## NaCuBi2O2S2 (space group No. 115)
MACE-MPA-0+D3(BJ) (machine-learned potential) results
arithmetic mean of the Voigt and Reuss shear moduli: 28.11 GPa
Young's modulus (Voigt–Reuss–Hill average): 75.64 GPa
C11: 140.3 GPa
C12: 72.35 GPa
C13: 57.39 GPa
C33: 97.65 GPa

## Pt3Pd2In (space group No. 70)
PET-OMAD-S (machine-learned potential) results
arithmetic mean of the Voigt and Reuss shear moduli: 59.81 GPa
Young's modulus (Voigt–Reuss–Hill average): 163.6 GPa
Poisson's ratio (Voigt–Reuss–Hill average): 0.368
longitudinal wave speed cL in a polycrystal: 4.180 km s⁻¹
S-wave velocity of the polycrystalline material: 1.911 km s⁻¹
Debye characteristic temperature from elastic data: 257.6 K

## In4ZnS3 (space group P2/c)
PET-OMAD-S (machine-learned potential) results
arithmetic mean of the Voigt and Reuss shear moduli: 16.24 GPa
Young's modulus (Voigt–Reuss–Hill average): 44.09 GPa
Poisson's ratio (Voigt–Reuss–Hill average): 0.358
longitudinal wave speed cL in a polycrystal: 3.518 km s⁻¹
S-wave velocity of the polycrystalline material: 1.655 km s⁻¹
Debye characteristic temperature from elastic data: 198.7 K

## Fe3Ga2Si4 (space group Cmcm)
PET-OMat-S (machine-learned potential) results
arithmetic mean of the Voigt and Reuss shear moduli: 92.62 GPa
Young's modulus (Voigt–Reuss–Hill average): 234.1 GPa
Poisson's ratio (Voigt–Reuss–Hill average): 0.264
longitudinal wave speed cL in a polycrystal: 6.862 km s⁻¹
S-wave velocity of the polycrystalline material: 3.886 km s⁻¹
Debye characteristic temperature from elastic data: 552.7 K

## ZrNbAl6 (space group No. 38)
PET-MAD-S 1.6 (machine-learned potential) results
arithmetic mean of the Voigt and Reuss shear moduli: 54.66 GPa
Young's modulus (Voigt–Reuss–Hill average): 139.7 GPa
Poisson's ratio (Voigt–Reuss–Hill average): 0.278
longitudinal wave speed cL in a polycrystal: 6.368 km s⁻¹
S-wave velocity of the polycrystalline material: 3.533 km s⁻¹
Debye characteristic temperature from elastic data: 461.1 K

## Co5CuIn6 (space group Cmmm)
SevenNet-0 (machine-learned potential) results
arithmetic mean of the Voigt and Reuss shear moduli: 19.99 GPa
Young's modulus (Voigt–Reuss–Hill average): 56.89 GPa
Poisson's ratio (Voigt–Reuss–Hill average): 0.423
longitudinal wave speed cL in a polycrystal: 4.007 km s⁻¹
S-wave velocity of the polycrystalline material: 1.465 km s⁻¹
Debye characteristic temperature from elastic data: 198.4 K

## ordered LaAl0.75In0.25 (space group No. 12)
PET-OMAD-S (machine-learned potential) results
arithmetic mean of the Voigt and Reuss shear moduli: 33.24 GPa
Young's modulus (Voigt–Reuss–Hill average): 82.82 GPa
Poisson's ratio (Voigt–Reuss–Hill average): 0.246
longitudinal wave speed cL in a polycrystal: 4.063 km s⁻¹
S-wave velocity of the polycrystalline material: 2.359 km s⁻¹
Debye characteristic temperature from elastic data: 262.7 K

## Cs2LiRhF6 (space group No. 164)
DFT-PBEsol results
arithmetic mean of the Voigt and Reuss shear moduli: 10.07 GPa
Young's modulus (Voigt–Reuss–Hill average): 26.89 GPa
C11: 50.18 GPa
C12: 20.87 GPa
C13: 9.74 GPa